Calculated properties

At the PET-OMat-S+D3(BJ) (machine-learned potential) level, CH2ClI (space group Pna21) (ε_biax = -0.5% in the (001) plane) shows a strain energy per atom of 0.035 meV/atom and an average of the two in-plane principal stresses (tension taken as positive) of -0.055 GPa. According to PET-OMat-S (machine-learned potential), Ca2MgRhO6 (space group R-3) ((0001) plane strained biaxially by -3.6%, remaining dimensions unchanged) (remark: not the ground state) has a strain energy per atom of 33.48 meV/atom and an average of the two in-plane principal stresses (tension taken as positive) of -13.84 GPa. According to rev-vdW-DF2, ZrGeO4 (space group P4/nbm) (ε_biax = +2% in the (001) plane) has a strain energy per atom of 10.09 meV/atom and an average of the two in-plane principal stresses (tension taken as positive) of 7.936 GPa. At the GFN1-xTB (tight binding) level, laitakarite (Bi4Se3) (uniaxial [0001] strain of -1.2%) shows a strain energy per atom of 0.438 meV/atom and a σ_uniaxial (tensile > 0) of -0.426 GPa.